Relaxed structures from a DFT study of the reaction MoBr4* → MoBr3* + Br* on Si-terminated tetragonal MoSi2(112) precovered with 7.3 H per nm²

They can include metastable forms and reference structures, such as a clean host or a free molecule. Learned potentials proposed many of the starting structures, and made any amorphous part.

A slab (H9Mo24Si60), relaxed in rev-vdW-DF2 with the first 48 atoms held:
93
Lattice="12.8556 0 0 -3.222 9.6417 0 0 0 25" pbc="T T F"
Si 3.178 3.18 6
Si 9.606 3.18 6
Si -0.039 6.394 6
Si 6.389 6.394 6
Si 3.172 9.608 6
Si 9.6 9.608 6
Si 5.609 2.397 6.673
Si 12.036 2.397 6.673
Si 2.392 5.611 6.673
Si 8.82 5.611 6.673
Si -0.825 8.825 6.673
Si 5.603 8.825 6.673
Mo 1.581 1.583 7.321
Mo 8.009 1.583 7.321
Mo 4.793 4.797 7.321
Mo 11.22 4.797 7.321
Mo 1.576 8.011 7.321
Mo 8.004 8.011 7.321
Si 3.982 0.769 7.968
Si 10.41 0.769 7.968
Si 0.765 3.983 7.968
Si 7.193 3.983 7.968
Si 3.977 7.197 7.968
Si 10.404 7.197 7.968
Si 3.196 3.199 8.641
Si 9.624 3.199 8.641
Si -0.02 6.413 8.641
Si 6.407 6.413 8.641
Si 3.191 9.627 8.641
Si 9.619 9.627 8.641
Mo 5.597 2.385 9.289
Mo 12.024 2.385 9.289
Mo 2.38 5.599 9.289
Mo 8.808 5.599 9.289
Mo -0.836 8.813 9.289
Mo 5.591 8.813 9.289
Si 1.57 1.571 9.937
Si 7.997 1.571 9.937
Si 4.781 4.785 9.937
Si 11.209 4.785 9.937
Si 1.564 7.999 9.937
Si 7.992 7.999 9.937
Si 4 0.787 10.609
Si 10.428 0.787 10.609
Si 0.784 4.001 10.609
Si 7.212 4.001 10.609
Si 3.995 7.215 10.609
Si 10.423 7.215 10.609
Mo 3.192 3.181 11.316
Mo 9.611 3.193 11.312
Mo -0.034 6.423 11.273
Mo 6.397 6.397 11.297
Mo 3.176 9.62 11.289
Mo 9.607 9.603 11.289
Si 5.648 2.359 11.8
Si 12.002 2.426 11.887
Si 8.838 5.599 11.903
Si -0.835 8.829 11.871
Si 5.61 8.818 11.885
Si 2.371 5.617 11.97
Si 11.235 4.826 12.644
Si 1.582 1.549 12.668
Si 7.989 1.568 12.692
Si 4.762 4.879 12.651
Si 1.581 8.019 12.706
Si 7.989 8.02 12.718
Mo 4.004 0.806 13.244
Mo 10.45 0.801 13.214
Mo 0.777 4.031 13.158
Mo 7.247 4.018 13.21
Mo -2.413 7.224 13.207
Mo 4.003 7.253 13.209
Si -0.014 6.375 13.835
Si 6.356 0.006 13.869
Si 9.535 3.113 13.877
Si 3.013 3.217 13.913
Si 6.315 6.453 13.866
Si 9.647 9.535 13.872
Si 5.3 2.866 14.13
Si -0.394 2.189 14.351
H 10.557 4.117 14.482
Si 8.558 5.971 14.509
Si -0.582 8.681 14.51
Si 5.409 9.145 14.508
Si 2.329 5.749 14.716
H 10.246 0.408 14.921
H 6.678 3.532 14.94
H 10.237 6.711 14.881
H 3.583 7.197 14.916
H 3.631 0.635 14.952
H 8.545 5.845 16.008
H -0.684 8.604 16.005
H 5.365 9.011 16.002
